Computed values

According to r²SCAN, a Ga atom (bonded to 4 O; 3.19 Å from the defect) at an O vacancy holding two H (charge 0; as two H on metals; the missing O was bonded to 1 In and 2 Ga; nearest metals Ga at 2.0 Å, Ga at 2.2 Å, In at 2.3 Å, Ga at 2.8 Å and Ga at 3.5 Å) in amorphous In-Ga oxide (In:Ga = 1:2) (remark: not checked against measurements; a learned potential made the glass; with the core hole its sign may differ) has an initial-state contribution to the Ga 1s binding energy shift from the average over Ga atoms in the defect-free film of -0.05 eV and a Ga 1s binding energy shift in the initial-state approximation, relative to the same atom without the defect of 0.01 eV. According to r²SCAN, a Ga atom (bonded to 5 O; 2.99 Å from the defect) at an O vacancy with two H 4.2 and 7.2 Å away (charge +2; as one H on metal and a hydroxyl; the missing O was bonded to 3 Ga; the metals nearest to the vacant site are Ga at 1.9 Å, Ga at 2.2 Å, Ga at 2.3 Å, Ga at 3.0 Å and Ga at 3.0 Å) in amorphous In-Ga-O with In:Ga = 1:5 (remark: not checked against measurements; a learned potential made the glass; without the cell's charged background, about 0.2 eV higher per unit of positive charge; with the core hole its sign may differ) has an initial-state contribution to the Ga 1s binding energy shift from the average over Ga atoms in the defect-free film of -0.52 eV and a Ga 1s binding energy shift in the initial-state approximation, relative to the same atom without the defect of 0.20 eV.